DFT results

an As dangling bond (backed by two Ga and one As) with added F near the interface of Al2O3 on As-terminated GaAs(001) (in the GaAs layer, 1.2 Å from its lower arsenic-terminated (001) boundary with Al2O3 (interface 2)) was studied in TASK (remark: one site in one model; a lower structure may be missing; the passivant doesn't stay bonded at the defect; the defect moves or rebonds away from this site; its depth differs with its charge; the same calculation in HSE06 missed its lab check), where its transition level above valence band of GaAs (0/-2) equals 0.15 eV.
Within TASK, an O-vacancy defect close to the HfO2-on-GaAs(001) interface (GaAs termination: Ga) (1.1 Å into the amorphous HfO2 from interface 2, the lower cation-terminated (001) face of GaAs against HfO2, at a site bonded to 1 Ga + 2 Hf) (remark: one site in one model; one charge is only metastable; includes a wider rearrangement of the stack; the defect moves or rebonds away from this site; not converged with the cell's size; a lower structure may be missing; the same calculation in HSE06 missed its lab check) is found to have a transition level above valence band of GaAs (+2/+1) of 3.70 eV and a transition level above valence band of GaAs (+2/0) of 1.94 eV.